Computed values

We ran rev-vdW-DF2//r2SCAN+rVV10 on the etch step (*Si)2SiF2 + H2O(g) → (*Si)SiF2(OH) + *SiH (H2O breaking the Si-Si back bond; once the site has reacted with 1 HF) on H-terminated Si(100)-(2×1), one H per dimer atom (1.18 nm² surface cell) (remark: not checked against measurements) and found that its E_ads before reaction (negative = bound) is -0.19 eV and its product energy with respect to the separated reactants is -0.73 eV. When the reaction GeH4(g) + H* → GeH3* + H2(g) (exchange with a surface group; the molecule's Ge atom gives one of its own H atoms to the leaving group, and takes the surface's) at a surface Ge atom next to Ge on H-covered Si(001)-2×1 (2.36 nm² surface cell) is calculated with r2SCAN+rVV10 (remark: not checked against measurements), the E_ads before reaction (negative = bound) is -0.19 eV, the reaction energy ΔE, separated reactants → separated products is -0.42 eV, the reaction energy ΔE, separated reactants → adsorbed products (before desorption) is -0.44 eV and the product desorption energy is 0.02 eV.